| formula | space group | method | ε_1 at 633 nm | dielectric loss factor ε″ at 633 nm wavelength |
|---|---|---|---|---|
| PdAu2Sb6 | P-31m | r²SCAN+rVV10 | -13 | 31 |
| Mg2PtAu4 | I4/mmm | DFT (r2SCAN) | -11 | 19 |
| Ta5Mo2 | C2/m | DFT (r2SCAN) | -0.46 | 20 |
| Y6MgRu5 | Immm | DFT (r2SCAN) | -3.6 | 14 |
| TiNiRhPd | Pmmm | DFT (r2SCAN) | 10 | 55 |
| W2RhIr5 | Amm2 | DFT (r2SCAN) | 18 | 32 |
| PdAuBi | Cmcm | DFT (r2SCAN) | -8.4 | 31 |
| Ti2MnIr | P4/mmm | DFT (r2SCAN) | 21 | 44 |
| ZrCuZn | P-62m | DFT (r2SCAN) | -0.72 | 30 |
| CaMg5Zn2 | Immm | DFT (r2SCAN) | -19 | 19 |
| Zr4Zn2In5 | P2/m | DFT (r2SCAN) | 4.9 | 22 |
| HfSe5 | Cmcm | r²SCAN+rVV10 | 3.0 | 19 |
| ZrTi2Co | Cmcm | DFT (r2SCAN) | 5.8 | 27 |
| LaPd4Ag | F-43m | DFT (r2SCAN) | 1.1 | 18 |
| Sr2AgAu | Amm2 | DFT (r2SCAN) | -5.3 | 9.9 |
| Rb2In7Bi | P-4m2 | DFT (r2SCAN) | -1.2 | 21 |
| C15 CaAl2 | Fd-3m | DFT (r2SCAN) | -6.1 | 14 |
| CaScMg2Au4 | R-3m | DFT (r2SCAN) | -11 | 7.1 |
| Mg2Ir3Ga2 | R-3m | DFT (r2SCAN) | -9.5 | 19 |
| Ca3Cu2Al7 | R-3m | DFT (r2SCAN) | -6.8 | 21 |
| Ba2Pt4Ga3Ge | P-4m2 | DFT (r2SCAN) | -11 | 16 |
| Ti4Ir7Si6 | Im-3m | DFT (r2SCAN) | 18 | 28 |
| ScTi2SnN | P4/mmm | DFT (r2SCAN) | 2.6 | 19 |
| Ca2Rh3IrSi4 | P-4m2 | DFT (r2SCAN) | -6.3 | 14 |